Computed values

Formula & Symmetry & System & Theory & Result \\
\hline
CaY$_{2}$Se$_{4}$ & Imma, No. 74 & - & PBEsol & hole mass (harmonic mean over directions) 0.579 m_e; shear modulus (Hill average) 30.52 GPa; Young's modulus (Hill average) 74.90 GPa; Poisson's ratio (Hill average) 0.227; longitudinal speed of sound in a polycrystal 4.314 km/s \\
Sc$_{2}$TiRh$_{3}$(101) surface & P4/mmm, No. 123 & 11.9 Å film & r2SCAN-L & density of states within about 0.2 eV of the Fermi level 0.756 states/eV per atom \\